Simulation summary

compound	space group	case	functional	result
Nb2TiVSi4	Pmm2	-1.2% uniaxial strain along [100]	PBEsol	longest distance from V to its first shell of neighbours 2.849 Å; mean transverse strain 0.591 %
Ti5VO10	Amm2, no. 38	under biaxial strain of +1% in the (001) plane	PBEsol	longest distance from V to its first shell of neighbours 2.140 Å; strain normal to the (001) plane -1.284 %
MoVC2	Pmma	+1.5% biaxial strain in the (010) plane	PBE	longest distance from V to its first shell of neighbours 2.163 Å; strain normal to the (010) plane -0.938 %
HfTi2VO8	Cmmm, no. 65	under biaxial strain of +0.8% in the (010) plane	LDA	longest distance from V to its first shell of neighbours 1.952 Å; strain normal to the (010) plane -0.272 %
HfV2MoN4	P2/m, no. 10	under biaxial strain of -1.6% in the (001) plane	PBE	longest distance from V to its first shell of neighbours 2.187 Å; strain normal to the (001) plane 0.771 %
CoVO4	Cmmm, no. 65	-	PBEsol	longest distance from V to its first shell of neighbours 1.879 Å
Nb3VO8	P2/m, no. 10	under biaxial strain of -4.5% in the (001) plane	PBE	longest distance from V to its first shell of neighbours 1.984 Å; strain normal to the (001) plane 4.909 %
TiVCo2Si2	Pmn21, no. 31	under biaxial strain of -0.75% in the (001) plane	PBE	longest distance from V to its first shell of neighbours 2.810 Å; strain normal to the (001) plane 0.592 %
VSnS4	Cmmm, no. 65	under 2 GPa pressure	PBEsol	longest distance from V to its first shell of neighbours 2.343 Å; change in volume -2.162 %
VCuI2F	C2/m, no. 12	under 1.5 GPa pressure	PBEsol	longest distance from V to its first shell of neighbours 1.971 Å; change in volume -3.300 %
InCrV2O8	C2/m, no. 12	under biaxial strain of -3% in the (001) plane	PBEsol	longest distance from V to its first shell of neighbours 1.762 Å; strain normal to the (001) plane 2.464 %
β-zinc pyrovanadate	-	under 1.5 GPa pressure	PBE	longest distance from V to its first shell of neighbours 1.757 Å; change in volume -3.694 %
vanadium(V) oxide arsenate (VAsO5)	P-1, no. 2	under biaxial strain of +1% in the (001) plane	PBE+D3(BJ)	longest distance from V to its first shell of neighbours 1.562 Å; strain normal to the (001) plane -0.173 %
VNbO4	Cmmm, no. 65	under uniaxial strain of +3% in the [010] direction	PBE	longest distance from V to its first shell of neighbours 2.095 Å; mean transverse strain -0.431 %
Ti3VSi2Ge2	Pmmm, no. 47	under biaxial strain of -1.6% in the (001) plane	r²SCAN	longest distance from V to its first shell of neighbours 2.879 Å
TiVO4	Pc, no. 7	under biaxial strain of +2.25% in the (001) plane	PBE	longest distance from V to its first shell of neighbours 2.093 Å; strain normal to the (001) plane -1.457 %
TiVMn2B2	Fmm2, no. 42	-	PBEsol	longest distance from V to its first shell of neighbours 2.797 Å
TaV2W3	Cmmm	+0.75% uniaxial strain along [100]	LDA	longest distance from V to its first shell of neighbours 3.124 Å; mean transverse strain -0.260 %
SrV2P4O14	P-1, no. 2	under uniaxial strain of +0.75% in the [010] direction	PBEsol	longest distance from V to its first shell of neighbours 2.087 Å; mean transverse strain -0.326 %
TiVSi2	Pmm2, no. 25	under biaxial strain of +1.2% in the (010) plane	r²SCAN	longest distance from V to its first shell of neighbours 2.877 Å; strain normal to the (010) plane -1.196 %
TaVO5	Pnma	-	r²SCAN	longest distance from V to its first shell of neighbours 1.727 Å
VTaO4	Cmmm, no. 65	-	PBE	longest distance from V to its first shell of neighbours 2.052 Å
RuVO4	Cmmm, no. 65	-	PBEsol	longest distance from V to its first shell of neighbours 1.892 Å
Ba2FeVO6	Pmm2	-1.5% biaxial strain in the (100) plane	PBEsol	longest distance from V to its first shell of neighbours 1.947 Å; strain normal to the (100) plane 1.040 %
ScVGe4	F222, no. 22	under biaxial strain of -1% in the (010) plane	PBE	longest distance from V to its first shell of neighbours 2.924 Å; strain normal to the (010) plane 0.353 %
V2RuCoSi2	Pmn21, no. 31	-	PBE	longest distance from V to its first shell of neighbours 2.876 Å
ZrTiV2O8	C222, no. 21	-	PBEsol	longest distance from V to its first shell of neighbours 1.934 Å
V2W5N7	Amm2	-	PBE	longest distance from V to its first shell of neighbours 2.151 Å
Ta4VC5	C2/m, no. 12	under 9 GPa pressure	r²SCAN	longest distance from V to its first shell of neighbours 2.176 Å; change in volume -2.650 %
Ta3VO10	Pm, no. 6	under uniaxial strain of -2% in the [100] direction	r²SCAN	longest distance from V to its first shell of neighbours 1.735 Å; mean transverse strain 0.379 %
TiVGa5	Pmc21, no. 26	-	r²SCAN	longest distance from V to its first shell of neighbours 2.755 Å
WVSi2	Pmm2, no. 25	under biaxial strain of +3.6% in the (010) plane	PBE	longest distance from V to its first shell of neighbours 2.498 Å; strain normal to the (010) plane -3.798 %